With r2SCAN, we obtain for Al2Ho [Fd-3m] a heat of formation of -0.58 eV/atom.